Calculated properties

formula & space group & case & theory & Bader charge of the Sr atom (defect charge +1) [e] & Bader charge of the Sr atom (defect charge -1) [e] \\
\hline
bixbyite In2O3 & Ia-3 & Sr on In's site, on the 8a site with 6 O neighbours at a mean 2.18 Å & r2SCAN meta-GGA & 1.61 & 1.59 \\
In1 Sb1 & - & Sr_In & r2SCAN+rVV10 & 1.42 & 1.36 \\